DFT results

transition-state theory on r2SCAN+rVV10 predicts that MoO2Cl2 adsorbed on a full inhibitor layer of butylsilane (bound by SiH3(nBu) → SiC4H11* + ½ H2; 5.6 per nm²) on clean TiN(100) surface (10 Pa gas pressure, 1.78 nm² cell) (remark: not checked against measurements; it binds more strongly between the inhibitors; with estimated vibrations) has a log₁₀ of the equilibrium fractional surface coverage of the undissociated molecule at 400 °C, reactions excluded of -11.1.
transition-state theory on optB88-vdW//r2SCAN+rVV10 predicts that MoF6 adsorbed on aminated m-HfO₂(001) slab carrying bridge-bonded NH₂ (3.8 nm⁻²) and bridge-bonded OH (3.8 nm⁻²) (10 Pa gas pressure, 1.06 nm² cell) (remark: not checked against measurements; includes a surface proton's move; the slab has a lower form) has a log₁₀ of the equilibrium fractional surface coverage of the undissociated molecule at 250 °C, reactions excluded of -3.6.
transition-state theory on optB88-vdW//r2SCAN+rVV10 gives MoOCl4 adsorbed on chlorine-functionalized SiO₂(101) in the α-cristobalite phase with 4.9 Cl per nm² (10 Pa gas pressure, 1.63 nm² cell) (remark: not checked against measurements) a log₁₀ of the equilibrium fractional surface coverage of the undissociated molecule at 250 °C, reactions excluded of -7.9.